Compound & Symmetry & Theory & Debye temperature from elastic constants [K] \\
\hline
ordered Sc0.5In0.5N & C2/m, #12 & DFT-LDA & 621.3 \\